Simulation summary

Task: estimate the r²SCAN+rVV10 result for CoTe [P63/mmc].
Answer: formation enthalpy -0.06 eV/atom
As measured, it has a formation enthalpy of -0.195 eV/atom (NiAs type, 298 K).

Task: estimate the r²SCAN+rVV10 result for Mg5Li7 [C2/m].
Answer: formation enthalpy -0.04 eV/atom

Task: estimate the r²SCANh result for TcW8Al7O32 [Cm].
Answer: formation enthalpy -2.59 eV/atom

Task: estimate the r²SCAN+rVV10 result for MoCa3O6 [R-3].
Answer: formation enthalpy -3.00 eV/atom

Q: What does r²SCAN+U give for Mn2PbF6 [Pnma]?
A: The formation enthalpy is -2.82 eV/atom.

Task: estimate the r2SCAN result for Zn3FeZr4 [Im-3m].
Answer: formation enthalpy -0.22 eV/atom

Q: What does r2SCAN give for PtNd2O4 [Cmce]?
A: The formation enthalpy is -2.78 eV/atom.

Task: estimate the r2SCAN result for GaTi8C4 [I4/m].
Answer: formation enthalpy -0.76 eV/atom

Task: estimate the r²SCAN+rVV10 result for Zn2(PO4)(OH) [P-1].
Answer: formation enthalpy -1.96 eV/atom

Task: estimate the r²SCAN+rVV10 result for B2 ZnNi.
Answer: formation enthalpy -0.25 eV/atom

Task: estimate the r2SCAN result for Ba5Sb2O2 [Cc].
Answer: formation enthalpy -1.98 eV/atom

Task: estimate the r2SCAN result for AlRu4Ge3 [R3].
Answer: formation enthalpy -0.36 eV/atom

Q: What does r2SCAN give for MnV6Si [Pm-3]?
A: The formation enthalpy is -0.29 eV/atom.

Q: What does HSE06 give for orthorhombic MgSiN2 [Pna21]?
A: The formation enthalpy is -1.25 eV/atom.

Q: What does r2SCAN give for AgMg4Ti5O16 [P1]?
A: The formation enthalpy is -2.78 eV/atom.

Q: What does r²SCAN+rVV10 give for In2AuNi [P-3m1]?
A: The formation enthalpy is -0.21 eV/atom.

Q: What does r2SCAN give for Y6AgS4 [Cmcm]?
A: The formation enthalpy is -1.74 eV/atom.

Task: estimate the r²SCAN+rVV10 result for Cd11ReAs24 [C222].
Answer: formation enthalpy -0.03 eV/atom

Task: estimate the r2SCAN result for NiNdGe2 [Cmcm].
Answer: formation enthalpy -0.79 eV/atom

Q: What does r²SCAN+rVV10 give for AlGeTe3 [R-3]?
A: The formation enthalpy is -0.30 eV/atom.

Q: What does r2SCAN give for AuPtAsS2 [Cmc21]?
A: The formation enthalpy is -0.31 eV/atom.

Task: estimate the r2SCAN result for NiLa16Si11 [P-4].
Answer: formation enthalpy -0.69 eV/atom

Q: What does r²SCAN+rVV10 give for La4SiTe3 [I4/mmm]?
A: The formation enthalpy is -1.62 eV/atom.

Task: estimate the r²SCAN+rVV10 result for Ga2BiS4 [P4/nnc].
Answer: formation enthalpy -0.71 eV/atom

Task: estimate the r2SCAN result for WTi15S32 [R-3m].
Answer: formation enthalpy -1.42 eV/atom

Q: What does r2SCAN give for CoFeB2 [P21/m]?
A: The formation enthalpy is -0.24 eV/atom.

Q: What does r²SCAN+rVV10 give for Y2CuSi [Amm2]?
A: The formation enthalpy is -0.60 eV/atom.

Q: What does r2SCAN give for Pd3Pb2Te [Cmcm]?
A: The formation enthalpy is -0.35 eV/atom.

Q: What does r2SCAN give for InNiPr [P-62m]?
A: The formation enthalpy is -0.48 eV/atom.

Task: estimate the r²SCAN+rVV10 result for AgCuLi4Ge2 [I-42d].
Answer: formation enthalpy -0.32 eV/atom

Q: What does r2SCAN give for AgAu4Sn [C2]?
A: The formation enthalpy is -0.04 eV/atom.

Q: What does PBEsol give for Cu2ZrP2 [P-3m1]?
A: The formation enthalpy is -0.73 eV/atom.